DFT results

Compound	System	Theory	Remark	Short lattice constant of the pseudocubic cell [Å]	Second-longest pseudocubic lattice parameter [Å]	Maximum pseudocubic lattice parameter [Å]
monoclinic (P21/c) Hf0.5Zr0.5O2 with uncompensated vacancies on 1.56% of the O sites	clamped to the polar phase's (111) plane at 0% biaxial strain, in its own lowest orientation, one quasi-random Hf16Zr16O63 cell	r2SCAN	not checked against measurements; the monoclinic phase is strongly distorted	5.082	5.193	5.414
lutetium-doped tetragonal ZrO₂ (space group P42/nmc) with Lu on 6.25% of its cation sites and compensating vacancies on 1.56% of its O sites	cell and ions relaxed to zero stress, single Zr₃₀Lu₂O₆₃ SQS cell	HSE06	not checked against measurements	5.086	5.091	5.177